First-principles data

Compound	Space group	Functional	Cell volume per atom [Å³ per atom]
Mg₃AuZn₂	P4/mmm, no. 123	r²SCAN	17
Mg₂SeTe	P3m1, no. 156	optB88-vdW	31